Calculations on CuGaAsCl (I2$_1$2$_1$2$_1$, orthorhombic) with PBE yield an a-axis length of 5.794 Å, a lattice parameter b of 5.955 Å, a c lattice constant of 10.76 Å, a ρ of 4.360 g/cm³, a mean distance to the closest neighbouring atom of 2.417 Å and a shortest As–neighbor distance in the first coordination shell of 2.336 Å. Calculations on LaSb$_2$ (Cmce, orthorhombic) (+2.4% equibiaxial strain in (001)) with PBEsol yield an atomic volume of 30 Å³ per atom. With PET-MAD-S 1.6 (machine-learned potential), we obtain for WMo$_2$Si$_6$ (C222, orthorhombic) (+2% strain applied along the [100] axis) a lowest zone-center optical phonon frequency (negative if imaginary) of 158.5 cm⁻¹. With PBE, we obtain for Fe$_4$AsP (P2$_1$/m, monoclinic) (nonmagnetic calculation) an a-axis length of 6.360 Å, a lattice parameter b of 3.543 Å, a c lattice constant of 6.890 Å, a ρ of 7.842 g/cm³ and a mean distance to the closest neighbouring atom of 2.232 Å. Calculations on In$_2$GaAl$_2$N$_5$ (R3m, rhombohedral) with PBE+SOC yield a calculated minimum direct band gap of 0.872 eV. Calculations on SnSiO4 (Cmmm) (+1.5% biaxial strain in the (010) plane, other dimensions held) with PBEsol yield a calculated energy gap of 1.7 eV. With r²SCAN, we obtain for Ta$_3$W$_2$Cr$_3$N$_4$ (P4mm, tetragonal) (+2.4% equibiaxial strain in (001)) an atomic volume of 12 Å³ per atom. Calculations on wurtzite MnO (P63mc) (spins alternating (11-20) planes) with LAK (remark: doubtful: it includes the strain energy of another functional's geometry) yield an energy difference ΔE with respect to the ferromagnetically initialised state of -72.21 meV per Mn atom.